Simulation summary

Cu2HgSnSe3S [Cm] by DFT (r2SCAN) => one-dimensional rms displacement of Cu atoms at 0 K 0.055 angstrom, one-dimensional rms displacement of Hg atoms at 0 K 0.045 angstrom, one-dimensional rms displacement of Sn atoms at 0 K 0.039 angstrom, one-dimensional rms displacement of Se atoms at 0 K 0.044 angstrom, one-dimensional rms displacement of S atoms at 0 K 0.052 angstrom
SrSc2O4 [Fd-3m] by DFT (r2SCAN) => one-dimensional rms displacement of Sr atoms at 0 K 0.039 angstrom, one-dimensional rms displacement of Sc atoms at 0 K 0.042 angstrom, one-dimensional rms displacement of O atoms at 0 K 0.056 angstrom
ordered Mg0.5Zn0.5Te [Pna2_1] by r²SCAN+rVV10 => one-dimensional rms displacement of Mg atoms at 0 K 0.063 angstrom, one-dimensional rms displacement of Zn atoms at 0 K 0.051 angstrom, one-dimensional rms displacement of Te atoms at 0 K 0.042 angstrom
M'-ytterbium tantalate by DFT (r2SCAN) => one-dimensional rms displacement of Yb atoms at 0 K 0.029 angstrom, one-dimensional rms displacement of Ta atoms at 0 K 0.027 angstrom, one-dimensional rms displacement of O atoms at 0 K 0.054 angstrom
Er3NiGaS7 [P63] by DFT (r2SCAN) => one-dimensional rms displacement of Er atoms at 0 K 0.035 angstrom, one-dimensional rms displacement of Ni atoms at 0 K 0.046 angstrom, one-dimensional rms displacement of Ga atoms at 0 K 0.042 angstrom, one-dimensional rms displacement of S atoms at 0 K 0.050 angstrom
Sr2FeRhO6 [R-3] by r²SCAN+U => one-dimensional rms displacement of Sr atoms at 0 K 0.041 angstrom, one-dimensional rms displacement of Fe atoms at 0 K 0.038 angstrom, one-dimensional rms displacement of Rh atoms at 0 K 0.029 angstrom, one-dimensional rms displacement of O atoms at 0 K 0.061 angstrom
Hg3BeS4 [I-42m] by DFT (r2SCAN) => one-dimensional rms displacement of Hg atoms at 0 K 0.046 angstrom, one-dimensional rms displacement of Be atoms at 0 K 0.070 angstrom, one-dimensional rms displacement of S atoms at 0 K 0.052 angstrom
Ag3TaTe4 [P-43m] by r²SCAN+rVV10 => one-dimensional rms displacement of Ag atoms at 0 K 0.050 angstrom, one-dimensional rms displacement of Ta atoms at 0 K 0.034 angstrom, one-dimensional rms displacement of Te atoms at 0 K 0.043 angstrom
Sm2(CN2)3 [C2/m] by DFT (r2SCAN) => one-dimensional rms displacement of Sm atoms at 0 K 0.032 angstrom, one-dimensional rms displacement of C atoms at 0 K 0.057 angstrom, one-dimensional rms displacement of N atoms at 0 K 0.062 angstrom
C2H5N3OS [P2_1/c] by r²SCAN+rVV10 => one-dimensional rms displacement of C atoms at 0 K 0.067 angstrom, one-dimensional rms displacement of H atoms at 0 K 0.142 angstrom, one-dimensional rms displacement of O atoms at 0 K 0.082 angstrom, one-dimensional rms displacement of N atoms at 0 K 0.073 angstrom, one-dimensional rms displacement of S atoms at 0 K 0.068 angstrom
Na2CaV4O12 [P4/nbm] by DFT (r2SCAN) => one-dimensional rms displacement of Na atoms at 0 K 0.070 angstrom, one-dimensional rms displacement of Ca atoms at 0 K 0.049 angstrom, one-dimensional rms displacement of V atoms at 0 K 0.041 angstrom, one-dimensional rms displacement of O atoms at 0 K 0.064 angstrom
LaCo2B2 [I4/mmm] by DFT (r2SCAN) => one-dimensional rms displacement of La atoms at 0 K 0.035 angstrom, one-dimensional rms displacement of Co atoms at 0 K 0.036 angstrom, one-dimensional rms displacement of B atoms at 0 K 0.058 angstrom
Li4Ca3Si2N6 [C2/m] by DFT (r2SCAN) => one-dimensional rms displacement of Li atoms at 0 K 0.077 angstrom, one-dimensional rms displacement of Ca atoms at 0 K 0.051 angstrom, one-dimensional rms displacement of Si atoms at 0 K 0.041 angstrom, one-dimensional rms displacement of N atoms at 0 K 0.055 angstrom
La7GdO12 [I2_12_12_1] by DFT (r2SCAN) => one-dimensional rms displacement of La atoms at 0 K 0.032 angstrom, one-dimensional rms displacement of Gd atoms at 0 K 0.031 angstrom, one-dimensional rms displacement of O atoms at 0 K 0.060 angstrom
Cu9SbAs2S12 [I-42m] by DFT (r2SCAN) => one-dimensional rms displacement of Cu atoms at 0 K 0.053 angstrom, one-dimensional rms displacement of Sb atoms at 0 K 0.037 angstrom, one-dimensional rms displacement of As atoms at 0 K 0.040 angstrom, one-dimensional rms displacement of S atoms at 0 K 0.051 angstrom
K2MoS4 (potassium tetrathiomolybdate) [Pnma] by r²SCAN+rVV10 => one-dimensional rms displacement of K atoms at 0 K 0.071 angstrom, one-dimensional rms displacement of Mo atoms at 0 K 0.042 angstrom, one-dimensional rms displacement of S atoms at 0 K 0.068 angstrom
Ti3VN4 [Pm-3m] by DFT (r2SCAN) => one-dimensional rms displacement of Ti atoms at 0 K 0.039 angstrom, one-dimensional rms displacement of V atoms at 0 K 0.038 angstrom, one-dimensional rms displacement of N atoms at 0 K 0.049 angstrom
Sr2CaTe3 [P-3m1] by r²SCAN+rVV10 => one-dimensional rms displacement of Sr atoms at 0 K 0.045 angstrom, one-dimensional rms displacement of Ca atoms at 0 K 0.055 angstrom, one-dimensional rms displacement of Te atoms at 0 K 0.041 angstrom
Ba5SrO6 [C2/m] by DFT (r2SCAN) => one-dimensional rms displacement of Ba atoms at 0 K 0.039 angstrom, one-dimensional rms displacement of Sr atoms at 0 K 0.042 angstrom, one-dimensional rms displacement of O atoms at 0 K 0.071 angstrom
atacamite copper oxychloride by DFT (r2SCAN) => one-dimensional rms displacement of Cu atoms at 0 K 0.044 angstrom, one-dimensional rms displacement of O atoms at 0 K 0.060 angstrom, one-dimensional rms displacement of H atoms at 0 K 0.133 angstrom, one-dimensional rms displacement of Cl atoms at 0 K 0.061 angstrom
MgGaF6 [Fm-3m] by DFT (r2SCAN) => one-dimensional rms displacement of Mg atoms at 0 K 0.053 angstrom, one-dimensional rms displacement of Ga atoms at 0 K 0.041 angstrom, one-dimensional rms displacement of F atoms at 0 K 0.075 angstrom
zinc-blende aluminum nitride by DFT (r2SCAN) => one-dimensional rms displacement of Al atoms at 0 K 0.041 angstrom, one-dimensional rms displacement of N atoms at 0 K 0.047 angstrom
YVF7 [P21/c] by r²SCAN+U => one-dimensional rms displacement of Y atoms at 0 K 0.036 angstrom, one-dimensional rms displacement of V atoms at 0 K 0.038 angstrom, one-dimensional rms displacement of F atoms at 0 K 0.066 angstrom
RhTaO4 [I4_1md] by DFT (r2SCAN) => one-dimensional rms displacement of Rh atoms at 0 K 0.029 angstrom, one-dimensional rms displacement of Ta atoms at 0 K 0.028 angstrom, one-dimensional rms displacement of O atoms at 0 K 0.052 angstrom